compound; system; functional; remark; ¹⁷O QCC (C_Q) [MHz]; EFG tensor asymmetry
amorphous In-Ga-Zn-O (In:Ga:Zn = 3:2:1); "O atom (neighbours Ga at 1.82 Å (which has 4 O), Ga at 1.88 Å (5 O), In at 2.10 Å (5 O); 3.81 Å from the defect) at an O vacancy holding one H (charge -1; as H on metal; the missing O was bonded to 2 In, 1 Ga and 1 Zn; nearest metals Zn at 1.8 Å, Ga at 2.0 Å, In at 2.2 Å, In at 2.6 Å and In at 3.3 Å)"; r²SCAN; "such values missed their lab check; a learned potential made the glass; it may ionize in a larger cell; metals trap two of the electrons, and in HSE06 such forms are almost never as stable as charge +1; includes a lasting rearrangement of the glass"; 5.42; 0.31